Simulation summary

[mBEEF] Ca6Sn2NF (Fm-3m, #225): mean atomic volume = 24.1 Å³/atom
[PET-MAD-S 1.6 (machine-learned potential)] LaInF6 (Fm-3m, #225), biaxially strained by +2% in the (001) plane: lowest ω_opt(Γ) (< 0 if imaginary) = 31.22 cm⁻¹